DFT results

Q: What does isotropic Eliashberg theory in PBEsol give for La3SbN (space group Pm-3m, cubic)?
A: The isotropic Eliashberg Tc is 4.8 K.

Q: What does r2SCAN meta-GGA give for Au3V8Li2H7 (space group I4mm, tetragonal)?
A: The net magnetic moment μ is 0.0 μB per atom.